Simulation summary

Calculations on Sr2Ga3Al (space group P-6m2) with r2SCAN yield a volume of 26.2 Å^3/atom.

Calculations on Y₁₀Mg₁₁Ga₁₂O₄₄ (space group P1̄, #2) with r2SCAN yield a volume of 12.1 Å^3/atom.